1. alpha-MgAgSb, self-localized hole: r2SCAN meta-GGA (remark: no self-trapped carrier was found) energy gain upon self-trapping 0.00 eV
2. half-Heusler YPdSb in F-43m, self-trapped electron: r2SCAN meta-GGA (remark: no self-trapped carrier was found) energy gain upon self-trapping 0.00 eV